Computed values

We ran GGA-PBEsol on a substitutional Mo impurity at the Sb site (Mo_Sb) in NaLiSbNbO6 (R3, no. 146) (1 in 4) and found that its net spin moment of the cell is 0.937 μB and its largest spin moment on one atom is 0.606 μB.